PbZnTe$_2$, neutral missing lead atom in a sheet, 36-atom simulation cell, with respect to the elemental phases
functional: r²SCAN+rVV10
remark: doubtful: it includes the strain energy of another functional's geometry
formation enthalpy: 2.61 eV

tetragonal YRuSi (P4/nmm), neutral yttrium-on-ruthenium antisite defect, 24-atom simulation cell, with respect to the elemental phases
functional: r2SCAN
formation enthalpy: 3.08 eV

monoclinic titanium trichloride (C2/c), neutral missing chlorine atom (site 3 of 3), 32-atom host supercell
functional: rVV10
DOS within ~0.4 eV of E$_F$: 0.557 states/eV per atom
spin polarization near the Fermi level: 84.93 %
net magnetic moment of the simulation cell (spin only): 9 μ_B
largest atomic spin magnetic moment: 1.101 μ_B

tetragonal Mg$_4$CeNdSi$_4$ (I4/mmm)
functional: SevenNet-0 (machine-learned potential)
Voigt–Reuss–Hill shear modulus: 31.63 GPa
Hill-averaged Young's modulus: 83.73 GPa
maximum phonon frequency at Γ (simulation cell): 421.4 cm⁻¹
energy relative to the composition-weighted average of Mg$_2$CeSi$_2$ and Mg$_2$NdSi$_2$ in their P4/mmm forms: -0.055 meV/atom
Poisson's ratio from the Hill-averaged bulk and shear moduli: 0.324
polycrystalline longitudinal sound velocity: 5.562 km s⁻¹

rhombohedral Cr$_2$TiTa$_2$C$_5$ (R3m), niobium-for-titanium substitution, 1 in every 4 substituted
functional: MS-PBEl
remark: not the ground state; doubtful: it includes the strain energy of another functional's geometry
substitutional energy: 0.64 eV

In2Al9GeAs2Sb10 (Pm), close pair
functional: r2SCAN
remark: doubtful: the cell, or its vacuum, may be too small for this result
pair interaction energy E$_{int}$ (negative values indicate attraction): -0.063 eV

MoAl4 (Cm), Ga substituting for Al (site 6 of 7), 1 in 24
functional: r²SCAN+D3(BJ)-ATM+SOC
substitutional energy: 0.02 eV

rhombohedral Sc$_2$AsO (R-3m)
functional: r2SCAN
ΔH$_f$: -2.16 eV/atom

Ga2AlB5N8 (R3m), C substituting for N (site 6 of 8), 12.5% C
functional: r2SCAN
lattice constant a: 2.780 Å
cell length c: 56.09 Å
mean separation between the doped site and its nearest neighbour (NN): 1.583 Å
relative change in volume per atom: 0.590 %

hexagonal Sc$_2$Fe$_3$Al (P6$_3$/mmc)
functional: PBEsol
V/N: 14.1 Å3/atom

tetragonal Cs$_2$CaCl$_2$I$_2$(100) surface (I4/mmm), 8.1 Å slab
functional: PBEsol+D3(BJ)
surface energy γ: 0.39 J/m²

BeCd2Zn5Te8 (R3m), neutral Te vacancy (site 3 of 8), 48-atom cell
functional: HSE06
mean outward displacement of first-shell atoms from the defect site: -0.088 Å
maximum host-atom displacement: 0.957 Å

MgZrSn, thin (001)-oriented layer, slab thickness of about 8 Å, indexed in the ordered cell, Sn atoms nearest the surface replaced with Si
functional: TM
E$_{vac}$ − E$_F$: 3.95 eV

La4Pd2Ag5 (P2/m), (100) surface, 14.8 Å film
functional: r2SCAN
DOS within ~0.2 eV of E$_F$: 0.775 states/eV per atom

monoclinic VPt$_3$Se$_8$ (P2/m), neutral selenium-on-platinum antisite defect (site 2 of 3), 24-atom host supercell
functional: r²SCAN+rVV10
DOS within ~0.4 eV of E$_F$: 0.368 states/eV per atom
spin polarization near the Fermi level: 38.47 %
net magnetic moment of the simulation cell (spin only): 3.037 μ_B
largest atomic spin magnetic moment: 1.786 μ_B

Ti7Co3 (P63mc), neutral H interstitial, 40-atom cell
functional: PBEsol
DOS within ~0.4 eV of E$_F$: 1.220 states/eV per atom

tetragonal Mg$_{14}$InSn (P4/mmm)
functional: r²SCAN+SOC
DOS within ~0.4 eV of E$_F$: 0.378 states/eV per atom

tetragonal Sr$_2$Ir$_4$GeSb$_3$ (P-4m2), neutral missing antimony atom (4-fold site), 30-atom host supercell
functional: PBEsol
remark: doubtful: the average over energy may be far from the value at the Fermi level itself, and can even change the other way
DOS within ~0.4 eV of E$_F$: 0.522 states/eV per atom

hexagonal-diamond Ge (P63/mmc), Pb substituting for Ge, 1 in 48
functional: r2SCAN
lattice constant a: 4.015 Å
cell length c: 6.623 Å
average bond length at the dopant site (4 nearest neighbors): 2.650 Å
relative change in volume per atom: 1.466 %

1T-platinum diselenide (P-3m1), neutral oxygen interstitial, 27-site supercell, μ_Se at the Se-rich limit
functional: r²SCAN+D3(BJ)-ATM
formation enthalpy: -0.11 eV

monoclinic CoPdNi$_3$ (Cm)
functional: r2SCAN
net spin moment: 0.89 μB per atom

orthorhombic La$_2$InBi$_5$ (Cmmm)
functional: r2SCAN
DOS within ~0.4 eV of E$_F$: 0.577 states/eV per atom

monoclinic Ga$_2$Si$_2$O$_7$ (C2/m)
functional: HSE06
minimum nearest-neighbour distance: 1.588 Å

orthorhombic V$_5$Ru$_6$Si (Cmmm), neutral missing vanadium atom (next to 8 Ru and 6 V), 36-atom simulation cell, with respect to the elemental phases
functional: OFR2
remark: doubtful: it includes the strain energy of another functional's geometry
formation enthalpy: 1.35 eV

hexagonal NbCu$_2$(10-10) surface (P6$_3$/mmc), 8.4 Å slab
functional: r²SCAN+SOC
DOS within ~0.2 eV of E$_F$: 0.992 states/eV per atom

tetragonal Au$_8$Sn(001) surface (I4/mmm), 8.2 Å slab
functional: r2SCAN
surface energy γ: 0.91 J/m²

orthorhombic CdSiN$_2$(010) surface (Pna2$_1$), 16.7 Å slab
functional: PBEsol
theoretical electronic band gap: 1.55 eV

orthorhombic PuRuB$_4$ (Cmmm), tungsten-for-plutonium substitution, 1 in every 4 substituted
functional: PET-OMat-S (machine-learned potential)
remark: not the ground state
substitutional energy: 3.85 eV

hexagonal PdNi$_5$(10-10) surface (P-62m), 15.1 Å slab
functional: r2SCAN
DOS within ~0.2 eV of E$_F$: 1.473 states/eV per atom
spin polarization near the Fermi level: -80.98 %
largest atomic spin magnetic moment: 0.935 μ_B

orthorhombic iron dititanate (Cmcm), nitrogen-for-oxygen substitution (next to 1 Fe and 3 Ti), 1 in every 30 substituted
functional: HSE06
theoretical HOMO-LUMO gap: 0.510 eV
net magnetic moment of the simulation cell (spin only): 25 μ_B
largest atomic spin magnetic moment: 3.874 μ_B

monoclinic H$_2$MnAsO$_5$ (C2/c)
functional: CAM-B3LYP
remark: not the ground state
theoretical largest E$_g$ near the Fermi energy: 6.570 eV
theoretical HOMO-LUMO gap: 6.570 eV
largest atomic spin magnetic moment: 3.458 μ_B

orthorhombic Sc$_4$PtAu$_3$ (Pmmm), neutral missing scandium atom (next to 4 Au and 4 Pt), 32-atom host supercell
functional: r2SCAN
DOS within ~0.4 eV of E$_F$: 0.650 states/eV per atom